Ca3Cu2Ga3 in Cmcm; DFT-r2SCAN; electrons per atom (filled shells, Cu 3d): 9.7; band centre from the Fermi level (filled shells, Cu 3d): -3.17 eV; electrons per atom (filled shells, Ga 4s): 1.5; band centre from the Fermi level (filled shells, Ga 4s): -6.13 eV; electrons per atom (filled shells, Ga 4p): 2.9; band centre from the Fermi level (filled shells, Ga 4p): -1.93 eV
V2Ru3Ir intermetallic in P2/m; DFT-r2SCAN; energy of formation: -0.3 eV per atom